Computed values

compound; symmetry; system; theory; N(E) within ~0.2 eV of E_F [states/eV per atom]; energy difference ΔE with respect to the unstrained lattice [meV atom⁻¹]; half-trace of the in-plane stress tensor (compression negative) [GPa]
Si3C; P-4m2; ε_biax = +1.6% in the (001) plane, all other strains zero; DFT-r2SCAN; 0.065; 6.864; 4.560